First-principles data

We ran PBEsol ΔSCF on r2SCAN+rVV10 geometries on a C atom (in C4H12NSi; bonded to 3 H and Si; C-Si 1.84 Å) of the adsorbed product of the step SiMe2(NMe2)2 → SiMe2(NMe2)* + NMe2* on bare α-Al2O3(0001) (coverage 0.73 per nm²) (remark: not checked against measurements; the product may have lower forms) and found that its ΔBE(C 1s) relative to C bonded to 3 H and 1 Si in Me2Si(NMe2)2(g) is -0.99 eV.
When a zero-bias MIM junction of FE Hf0.5Zr0.5O2(001) (Pca2_1) with Mo(110) on both sides (8 cation planes thick, ordered alloy, bcc Mo strained to fit the film, abrupt single-domain model, polarization counted from cubic fluorite, with 1 O removed for each outermost cation at its top interface, at the top electrode) is calculated with PBEsol with a finer k-mesh on r2SCAN+rVV10 geometries (remark: the same calculation in r2SCAN+rVV10 missed its lab check; includes any change in the interface's bonding), the electron barrier change ΔΦn upon polarization switching (away from the electrode minus toward it) is 0.82 eV.
We ran optB88-vdW//rev-vdW-DF2 on the reaction Ir(EtCp)(cod)* → Ir(cyclo[C(CHCH3)CHCHCHCH])(cod)* + H* on Ir(111) precovered with 7.4 O per nm² (1.61 nm² cell, cod: 1,5-cyclooctadiene) (remark: the same calculation in rev-vdW-DF2 missed its lab check on clean surfaces' barriers) and found that its transition-state energy relative to the gas-phase reactant is -0.31 eV.
We ran HSE06-D3//r2SCAN+rVV10 on ClF3/r-TiO2(110) (clean) (coverage 0.87 per nm², reacted: split into F2Cl (on O) and F (on Ti), 1 Cl-F bond opened) (remark: not checked against measurements; depends on the slab's thickness; other products may be lower) and found that its ΔE_ads, reactive, from the gas phase (exothermic < 0) is -1.79 eV.